Calculated properties

## BaCu2O3 in Cmmm
BLYP results
remark: doubtful: it includes the strain energy of another functional's geometry
formation energy from the elements: -1.38 eV atom⁻¹

## WVS4 in Cm
rev-vdW-DF2 results
D(E) averaged from about 0.2 eV below to about 0.2 eV above EF: 0.510 states/eV per atom

## Sc2PAs in R-3m
PBEsol results
computed VBM–CBM gap: 0.00 eV

## copper germanium selenide in Cmc21
HSE06 results
unit-cell parameter a: 11.80 Å
unit cell dimension b: 6.843 Å
cell length c: 6.505 Å
density ρ: 5.520 g/cm³
average nearest-neighbour interatomic distance: 2.380 Å
d_min(Cu–first shell): 2.420 Å
measured: Cu2GeSe3 (tetragonal): density 5.57 g/cm³ (experimental, not X-ray)